Relaxed structures from a DFT study of an O vacancy holding one H in amorphous In-Sn oxide (In:Sn = 1:1)

They can include metastable forms and reference structures, such as a clean host or a free molecule. Learned potentials proposed many of the starting structures, and made any amorphous part.

A periodic cell (HIn28O97Sn28, charge +1), relaxed in HSE06:
154
Lattice="12.6706 0 0 0 12.6706 0 0 0 12.6706" pbc="T T T"
O 4.119 3.678 0.118
Sn 12.42 1.348 0.173
O 1.673 1.777 0.176
In 1.914 3.844 0.223
In 12.616 6.624 0.184
O 8.637 4.002 0.295
O 11.203 10.081 0.301
O 10.656 2.208 0.431
In 0.673 10.28 0.386
O 8.951 11.411 0.354
O 6.761 1.023 0.456
Sn 3.066 7.628 0.558
In 8.693 1.76 0.682
O 12.614 4.557 0.747
O 2.264 11.55 0.668
O 1.168 8.211 0.843
O 6.303 9.474 0.815
O 4.846 11.777 0.9
In 4.764 1.57 1.039
In 6.988 11.579 1.078
Sn 6.442 7.503 1.29
In 9.909 7.955 1.322
O 6.293 5.38 1.543
O 11.979 12.606 1.539
Sn 4.422 4.659 1.812
O 3.59 9.273 1.755
Sn 10.436 11.296 1.805
O 8.232 6.926 1.969
O 11.652 7.307 1.973
O 3.633 6.444 2.099
Sn 8.131 4.662 2.178
O 12.573 2.397 2.315
O 2.543 3.791 2.291
Sn 3.39 11.488 2.326
O 9.566 0.455 2.357
O 8.132 2.674 2.545
O 0.465 10.172 2.487
O 3.477 0.82 2.555
O 5.29 3.037 2.576
O 9.652 9.646 2.579
Sn 12.441 4.353 2.853
O 7.066 12.472 3.041
O 10.492 4.667 3.077
O 0.877 5.992 3.099
In 0.535 8.134 3.082
O 5.828 7.739 3.201
Sn 11.495 1.005 3.337
O 5.011 10.653 3.378
In 2.069 2.117 3.61
Sn 4.185 8.796 3.636
O 11.129 11.61 3.808
Sn 8.431 1.206 3.977
O 7.877 5.281 4.044
O 0.667 0.545 4.085
O 2.489 7.895 4.067
Sn 2.578 5.766 4.207
O 2.523 10.96 4.159
Sn 0.462 11.182 4.208
In 7.586 7.443 4.312
Sn 6.593 11.177 4.508
O 10.234 1.775 4.618
In 5.406 2.849 4.585
O 0.728 3.621 4.55
In 9.966 9.49 4.616
O 7.755 9.6 4.614
O 9.599 7.412 4.772
O 12.278 9.222 4.767
In 9.862 5.352 4.936
O 3.549 2.348 5.181
O 7.354 2.506 5.154
O 4.713 9.243 5.546
O 7.967 12.434 5.465
H 5.918 5.197 5.663
O 1.311 6.131 5.846
O 5.44 11.867 6.003
O 5.548 4.402 6.074
O 0.2 11.453 6.223
O 6.792 7.237 6.261
In 3.422 10.798 6.278
O 11.168 4.797 6.457
In 0.545 4.29 6.618
O 10.365 9.743 6.596
O 8.591 4.857 6.67
O 1.819 9.254 6.683
Sn 12.428 9.544 6.776
O 2.853 12.659 6.88
Sn 7.395 3.248 7.105
In 3.512 1.857 7.202
O 4.061 7.08 7.227
Sn 1.993 7.332 7.301
Sn 5.492 8.572 7.26
Sn 6.917 12.513 7.251
O 6.177 1.718 7.369
O 1.304 2.413 7.462
In 0.944 0.229 7.578
O 6.859 10.132 7.694
Sn 7.698 6.326 7.792
O 12.578 7.757 7.795
In 4.414 5.155 7.985
O 9.147 2.744 8.15
O 8.776 12.381 8.139
O 2.131 5.486 8.206
O 4.136 9.868 8.213
Sn 10.296 4.471 8.262
In 9.633 10.499 8.321
O 6.685 4.7 8.42
O 4.036 3.226 8.54
O 12.223 4.011 8.656
O 9.478 6.398 8.663
O 11.774 10.136 8.664
O 6.462 7.556 8.764
O 11.913 0.611 8.903
O 1.467 11.245 8.953
O 6.179 12.377 9.134
O 2.036 8.075 9.323
In 9.787 1.012 9.432
Sn 0.735 2.664 9.57
O 1.932 1.115 9.685
Sn 12.486 8.323 9.742
Sn 6.561 10.494 9.678
Sn 2.775 9.901 9.76
O 8.447 9.914 9.919
Sn 12.422 11.565 10.011
O 4.281 5.597 10.095
O 9.805 4.377 10.293
In 2.113 5.934 10.254
O 10.429 11.626 10.426
O 10.651 8.544 10.463
O 6.207 2.899 10.612
In 4.197 3.303 10.647
O 5.492 9.13 10.598
O 2.045 3.814 10.681
O 0.146 6.632 10.71
In 5.711 7.003 10.652
In 9.41 6.886 10.849
O 3.7 11.309 10.807
In 7.84 3.977 10.92
O 0.59 9.814 10.913
In 6.427 0.843 10.962
O 8.556 1.583 11.005
O 7.508 6.056 11.019
O 12.173 2.583 11.15
In 2.514 0.243 11.549
O 6.469 11.398 11.531
O 4.333 1.307 11.629
Sn 9.661 10.102 11.572
O 3.198 9 11.74
O 0.321 12.388 11.712
In 10.822 4.058 12.148
Sn 4.782 10.218 12.233
O 8.798 8.448 12.32
O 2.196 5.99 12.381
O 10.569 6.146 12.402
O 5.032 7.187 12.615

A periodic cell (HIn28O97Sn28, charge +1), relaxed in r2SCAN:
154
Lattice="12.6706 0 0 0 12.6706 0 0 0 12.6706" pbc="T T T"
O 5.056 6.965 0
O 4.014 3.634 0.089
Sn 12.347 1.28 0.239
In 1.825 3.748 0.207
In 12.581 6.61 0.211
O 1.652 1.654 0.284
O 8.841 3.919 0.325
O 11.067 9.941 0.364
In 0.55 10.316 0.421
O 8.878 11.401 0.389
O 6.683 1.06 0.451
Sn 2.978 7.619 0.556
In 8.638 1.758 0.7
O 2.236 11.489 0.693
O 12.564 4.569 0.76
O 1.104 8.229 0.843
O 6.27 9.509 0.804
In 4.672 1.602 0.946
O 4.77 11.823 0.888
Sn 6.871 7.592 0.975
Sn 4.809 5.119 1.103
In 6.9 11.621 1.07
O 6.72 5.403 1.184
In 10.033 7.986 1.351
O 3.642 9.254 1.621
O 11.96 12.485 1.577
Sn 10.35 11.312 1.865
O 3.543 6.3 2.04
O 12.025 2.408 2.124
O 8.423 6.916 2.143
O 11.692 7.239 2.092
Sn 8.419 4.676 2.203
O 9.523 0.503 2.385
O 2.031 3.623 2.388
Sn 3.353 11.573 2.355
O 7.95 2.695 2.542
O 0.44 10.155 2.531
O 3.547 0.907 2.593
O 4.896 3.588 2.565
O 9.62 9.644 2.645
H 3.922 3.536 2.731
Sn 12.619 4.237 2.835
O 5.9 7.651 2.916
O 7.021 12.48 3.04
O 10.406 4.664 3.081
O 0.903 5.981 3.152
In 0.548 8.129 3.162
O 4.995 10.668 3.316
Sn 11.389 1.035 3.441
Sn 4.337 8.751 3.487
In 2.187 2.096 3.877
O 11.075 11.658 3.893
O 0.642 0.608 4.019
Sn 8.299 1.248 4.006
O 7.49 5.149 3.968
O 2.6 7.912 3.962
Sn 2.678 5.792 4.136
In 7.514 7.349 4.236
O 2.493 11.066 4.164
Sn 0.419 11.231 4.225
In 5.748 3.853 4.53
Sn 6.564 11.166 4.502
O 0.555 3.448 4.64
O 7.674 9.545 4.586
O 10.095 1.843 4.68
In 9.878 9.435 4.684
O 9.518 7.344 4.821
O 12.254 9.248 4.81
In 9.964 5.342 4.991
O 3.892 2.65 5.072
O 7.239 2.508 5.204
O 4.755 9.251 5.463
O 7.969 12.377 5.466
O 1.343 6.144 5.763
O 5.417 11.892 6.015
O 6.83 7.29 6.227
In 3.412 10.794 6.237
O 0.26 11.531 6.268
O 5.801 4.448 6.526
O 11.243 4.883 6.522
O 8.639 4.831 6.587
O 10.338 9.77 6.631
O 2.972 0.091 6.748
In 0.576 4.301 6.663
O 1.829 9.287 6.664
Sn 12.423 9.624 6.807
In 4.255 1.692 6.88
Sn 7.452 3.207 7.146
O 3.994 7.063 7.155
Sn 5.474 8.513 7.197
Sn 1.947 7.339 7.253
Sn 6.981 12.353 7.287
O 6.322 1.598 7.529
O 1.067 2.425 7.53
In 1.146 0.32 7.656
Sn 7.651 6.226 7.715
O 6.891 10.099 7.699
In 4.223 5.045 7.828
O 12.547 7.782 7.772
O 9.281 2.705 8.101
O 2.041 5.434 8.136
O 4.183 9.839 8.245
O 8.786 12.299 8.19
Sn 10.3 4.503 8.289
O 3.957 3.061 8.39
In 9.552 10.379 8.407
O 9.447 6.435 8.618
O 7.158 4.525 8.735
O 6.393 7.445 8.709
O 11.721 10.098 8.708
O 12.195 4.151 8.823
O 1.434 11.204 8.913
O 11.868 0.672 9.044
O 6.058 12.296 9.112
O 2.004 8.005 9.289
In 9.765 0.998 9.454
Sn 0.643 2.65 9.569
O 1.822 1.053 9.732
Sn 6.425 10.426 9.699
Sn 12.399 8.3 9.755
Sn 2.718 9.832 9.751
O 4.223 5.514 9.966
O 8.322 9.816 9.996
Sn 12.37 11.566 10.008
In 2.048 5.891 10.217
O 9.805 4.465 10.34
In 4.082 3.183 10.479
O 10.545 8.503 10.546
O 10.358 11.536 10.451
O 2.048 3.781 10.639
In 5.642 6.9 10.576
O 0.086 6.609 10.718
O 5.504 9.017 10.707
O 8.346 1.649 10.807
In 7.797 3.936 10.77
In 9.389 6.753 10.826
O 3.636 11.236 10.822
In 6.339 0.837 10.909
O 6.053 2.959 10.913
O 0.563 9.78 10.915
O 7.451 6.069 11.173
O 12.403 2.758 11.362
O 6.38 11.396 11.535
In 2.429 0.173 11.574
O 4.232 1.248 11.561
Sn 9.53 10.058 11.622
O 3.186 8.868 11.67
O 0.257 12.29 11.767
In 10.827 3.989 12.16
Sn 4.681 10.181 12.294
O 2.192 5.946 12.356
O 10.471 1.779 12.503
O 10.526 6.19 12.485
O 8.596 8.357 12.487

A periodic cell (HIn28O97Sn28, charge +1), relaxed in HSE06:
154
Lattice="12.6706 0 0 0 12.6706 0 0 0 12.6706" pbc="T T T"
O 5.084 6.988 0
O 4.04 3.645 0.102
Sn 12.329 1.29 0.214
In 1.85 3.762 0.223
In 12.585 6.607 0.211
O 1.617 1.682 0.25
O 6.702 1.061 0.437
O 8.832 3.931 0.357
O 11.078 9.941 0.378
In 0.562 10.31 0.426
O 8.88 11.345 0.403
Sn 2.993 7.643 0.569
In 8.636 1.788 0.748
O 2.227 11.508 0.697
O 12.587 4.568 0.757
O 1.114 8.222 0.838
O 6.266 9.513 0.777
In 4.685 1.589 0.929
O 4.783 11.801 0.878
Sn 6.855 7.614 1.019
Sn 4.813 5.143 1.107
In 6.912 11.622 1.057
O 6.718 5.435 1.182
In 10.02 7.987 1.383
O 11.935 12.51 1.558
O 3.622 9.267 1.663
Sn 10.356 11.309 1.867
O 3.56 6.326 2.032
O 12.026 2.418 2.132
O 11.7 7.256 2.065
Sn 8.396 4.683 2.221
O 8.404 6.939 2.165
Sn 3.363 11.555 2.34
O 9.511 0.489 2.383
O 2.03 3.61 2.384
O 0.45 10.16 2.533
O 3.554 0.894 2.551
O 7.946 2.695 2.563
O 4.875 3.629 2.575
H 3.903 3.575 2.724
O 9.665 9.646 2.675
Sn 12.649 4.224 2.832
O 5.892 7.695 2.934
O 7.033 12.461 3.029
O 10.359 4.682 3.093
O 0.877 5.978 3.19
In 0.542 8.137 3.153
O 4.986 10.664 3.335
Sn 11.395 1.027 3.418
Sn 4.31 8.756 3.51
In 2.195 2.081 3.859
O 7.41 5.16 3.94
O 11.102 11.674 3.873
O 0.646 0.61 4.001
Sn 8.304 1.24 4.008
O 2.578 7.907 3.964
Sn 2.658 5.799 4.169
O 2.494 11.084 4.154
Sn 0.426 11.236 4.223
In 7.485 7.34 4.259
In 5.722 3.836 4.528
Sn 6.568 11.164 4.488
O 0.573 3.45 4.635
O 7.674 9.549 4.588
O 10.101 1.811 4.66
In 9.867 9.411 4.711
O 9.488 7.337 4.832
O 12.254 9.252 4.809
In 9.966 5.352 4.998
O 3.886 2.598 5.059
O 7.244 2.517 5.184
O 4.72 9.226 5.476
O 7.946 12.39 5.456
O 1.353 6.119 5.816
O 5.429 11.849 6.009
O 6.815 7.289 6.244
In 3.406 10.794 6.239
O 0.287 11.518 6.264
O 5.75 4.404 6.519
O 11.224 4.863 6.52
O 8.602 4.846 6.552
O 10.354 9.768 6.643
In 0.556 4.289 6.657
O 1.821 9.268 6.667
O 2.986 0.083 6.799
Sn 12.436 9.616 6.802
In 4.234 1.712 6.896
Sn 7.436 3.211 7.11
O 3.987 7.061 7.182
Sn 5.456 8.511 7.212
Sn 1.946 7.336 7.286
Sn 6.966 12.342 7.274
O 6.315 1.588 7.486
O 1.061 2.431 7.547
In 1.142 0.322 7.676
Sn 7.649 6.223 7.716
O 6.852 10.082 7.713
O 12.563 7.788 7.796
In 4.22 5.052 7.853
O 9.274 2.721 8.053
O 2.055 5.454 8.186
O 4.141 9.837 8.212
O 8.777 12.269 8.163
Sn 10.296 4.496 8.286
O 3.952 3.069 8.413
In 9.607 10.392 8.432
O 9.44 6.4 8.611
O 7.156 4.508 8.695
O 6.381 7.423 8.703
O 11.75 10.085 8.707
O 12.189 4.151 8.802
O 1.435 11.215 8.938
O 11.835 0.602 8.998
O 6.098 12.29 9.115
O 2.013 8.036 9.311
In 9.761 1.005 9.367
Sn 0.665 2.694 9.577
O 1.779 1.065 9.745
Sn 2.734 9.856 9.735
Sn 6.482 10.431 9.7
Sn 12.419 8.307 9.769
O 4.25 5.521 9.986
O 8.354 9.802 9.995
Sn 12.367 11.559 10.015
In 2.083 5.913 10.247
O 9.803 4.442 10.33
In 4.094 3.194 10.496
O 10.558 8.472 10.549
O 10.366 11.483 10.451
In 5.67 6.913 10.585
O 8.36 1.648 10.726
O 2.056 3.793 10.664
In 7.799 3.916 10.714
O 0.13 6.634 10.738
O 5.499 9.041 10.662
In 9.401 6.728 10.83
O 3.622 11.248 10.823
In 6.365 0.84 10.898
O 6.064 2.942 10.894
O 0.547 9.79 10.931
O 7.47 6.039 11.105
O 12.345 2.738 11.314
O 6.391 11.404 11.524
In 2.416 0.187 11.574
O 4.228 1.253 11.565
Sn 9.556 10.024 11.633
O 3.214 8.893 11.694
O 0.247 12.305 11.761
In 10.811 3.988 12.167
Sn 4.704 10.2 12.256
O 2.237 5.959 12.367
O 10.547 6.162 12.466
O 8.607 8.339 12.506
O 10.457 1.82 12.552
